When gaseous Ru(C2H4)(CO)4 (name: tetracarbonyl(ethylene)ruthenium) is calculated with B2GP-PLYP-D3(BJ)//ωB97X-D3(BJ) (remark: not checked against measurements), the adiabatic electron affinity (the anion is in loosely held pieces) is 0.84 eV and the anion vertical detachment energy (the anion is in loosely held pieces) is 2.59 eV.